Computed values

formula; theory; remark; result
Fm-3m TaC (100) on a P-3m1 BaMg2P2 (0001) substrate; r²SCAN+rVV10; -; "minimum distance across the interface d_min 2.34 angstrom; interfacial dipole shift 0.41 eV"
Cu (111) on top of polar orthorhombic hafnia-structured HfO2 (110); r²SCAN+rVV10; -; film–substrate separation 2.06 angstrom
Pmc21 InGaN2(010) [wurtzite (10-10)] on Pmc21 AlGaN2(100) [wurtzite (11-20)]; r²SCAN+rVV10 with HSE06 band edges; -; "valence band offset (film relative to the substrate) 0.43 eV; conduction band offset (film relative to the substrate) -2.36 eV"
Pm-3n V3Sb (111) on a R-3m RbTmS2 (0001) substrate; r²SCAN+rVV10; this method failed a lab check: work of separation; work of separation per unit area 0.29 J m-2
crystalline Hf3ZrN4/amorphous Al2O3 interface; r²SCAN with HSE06 band edges; "a learned potential made the glass; doubtful"; hole injection barrier 2.888 eV
P21/c Co2Al9(001) on P63cm YInO3(10-10); r²SCAN+rVV10; -; "minimum distance across the interface d_min 1.76 angstrom; interfacial dipole shift 1.64 eV"
Pbam Y4C5 (010) on an I4/mmm Hf3Te2 (001) substrate; r²SCAN+rVV10; -; "work of separation per unit area 0.89 J m-2; minimum distance across the interface d_min 3.06 angstrom; V_CPD -1.56 eV"
R-3c Al2O3(01-12) on I41/amd TaBO4(110); r²SCAN+rVV10 with HSE06 band edges; -; "valence band offset (film relative to the substrate) 0.06 eV; conduction band offset (film relative to the substrate) 2.96 eV"
W (110) on top of corundum-structured Al2O3 (01−12); r²SCAN+rVV10; this method failed a lab check: a work of adhesion's change between two substrates; "interface separation energy 2.10 J m-2; work of adhesion (limited to the metal's work of cohesion) 2.10 J m-2; equilibrium wetting angle θeq 118 degrees"
Ga0.8125Al0.1875N/Al0.875In0.125N heterostructure on AlN(0001); HSE06 + SOC; -; "conduction band offset (second layer relative to the first layer) 0.365 eV; calculated band gap Eg of the first layer 3.693 eV; calculated band gap Eg of the second layer 4.462 eV"
R-3m SrCN2(01-12) on R-3m NaTlO2(10-14); r²SCAN+rVV10; -; "work of separation per unit area 0.62 J m-2; minimum distance across the interface d_min 2.45 angstrom; interfacial dipole shift -0.09 eV"
Pm-3m NdCd (110) on a R-3m RbHoO2 (10-14) substrate; r²SCAN+rVV10; this method failed a lab check: work of separation; work of separation per unit area 0.98 J m-2
KSbO3/BiAlO3 heterostructure on LSAT(001); a dielectric-dependent hybrid + SOC; -; "valence band offset (first layer relative to the second layer) -1.046 eV; calculated band gap Eg of the first layer 1.999 eV; calculated band gap Eg of the second layer 2.878 eV"
P42/mnm MoO2 (100) on a P42/mcm AgTaF6 (102) substrate; r²SCAN+rVV10; -; "minimum distance across the interface d_min 2.00 angstrom; interfacial dipole shift -0.08 eV"
Pnma HfSi (210) on a C2/m Y2Si2O7 (110) substrate; r²SCAN+rVV10; -; "minimum distance across the interface d_min 2.19 angstrom; interfacial dipole shift 0.89 eV"
I4/mcm BaTe2 (112) on a P-4m2 HgCdTe2 (001) [zincblende (100)] substrate; r²SCAN+rVV10; -; "work of separation per unit area 0.45 J m-2; minimum distance across the interface d_min 2.86 angstrom; interfacial dipole shift -0.58 eV"
Al3Sc (111) on top of WO3 (010); r²SCAN+rVV10 with HSE06 band edges; -; electron injection barrier -0.06 eV
VSi2/Si (111) metal-semiconductor junction, with Bi segregated at the interface; r²SCAN with HSE06 band edges; this method failed its lab check; "electron injection barrier 0.43 eV; hole injection barrier 0.69 eV"
P63/mcm Hf5Ge3 (0001) on a P63/mmc InSe (0001) substrate; r²SCAN+rVV10; this method failed a lab check: work of separation; work of separation per unit area 2.21 J m-2
P-3m1 Ta2C(10-10) on Fm-3m SrTe(100); r²SCAN+rVV10 with HSE06 band edges; this method failed a lab check: a barrier's change between two metals on one substrate; "electron injection barrier 0.35 eV; hole injection barrier 1.84 eV"
ZrIr2/AlP (001) metal-semiconductor junction; r2SCAN meta-GGA; -; γ_int 0.72 J m-2
NiSb on 4H-SiC(000-1); r²SCAN with HSE06 band edges; this method failed its lab check; "electron injection barrier 1.68 eV; hole injection barrier 1.45 eV"
Pmn21 AgCu2PS4 (010) on a P-4m2 CdZnTe2 (100) [zincblende (110)] substrate; r²SCAN+rVV10; -; "work of separation per unit area 0.43 J m-2; minimum distance across the interface d_min 2.62 angstrom; interfacial dipole shift 0.17 eV"
P63/mmc Cd(0001) on Pm-3n Nb3Sn(110); r²SCAN+rVV10; -; "work of separation per unit area 3.02 J m-2; minimum distance across the interface d_min 2.90 angstrom; V_CPD 0.28 eV"
BaTiO3/KTaO3 heterostructure on BaTiO3(001); a dielectric-dependent hybrid + SOC; this method failed a lab check: barrier for electrons; conduction band offset (second layer relative to the first layer) 0.168 eV
R-3m PdCoO2 (01-12) on an I4/mmm CaO2 (001) substrate; r²SCAN+rVV10; -; "minimum distance across the interface d_min 1.94 angstrom; interfacial dipole shift 0.89 eV"
P31c Si3N4 (10-10)/I-4 Cu2ZnSnSe4 (001) heterostructure; r²SCAN+rVV10 with HSE06 band edges; -; "valence band offset (film relative to the substrate) -1.25 eV; conduction band offset (film relative to the substrate) 4.13 eV"
amorphous Hf0.8La0.2O1.38N0.35–4H-SiC interface; r²SCAN with hybrid band edges; a learned potential made the glass; valence-band offset ΔEv (barrier for holes from the semiconductor into the insulator) 1.18 eV
P63/mmc V2AlC(0001) on Pm-3m Sr3BiN(110); r²SCAN+rVV10; this method failed a lab check: work of separation; work of separation per unit area 0.99 J m-2
Co (0001) on top of B-terminated Mo2B (001); r²SCAN+rVV10; -; film–substrate separation 1.45 angstrom
amorphous SiO2/largely crystalline HfO2 with an oxide layer whose cations are 75% Zr and 25% Pb; r2SCAN meta-GGA; a learned potential made the glass; "gate threshold voltage shift -0.246 V; extra thickness 2.746 angstrom; energy relative to the crystalline oxide, normalised per cation 0.109 eV"
P63/mmc Pm(0001) on P-3m1 ZrS2(0001); r²SCAN+rVV10; this method failed a lab check: work of separation; work of separation per unit area 2.76 J m-2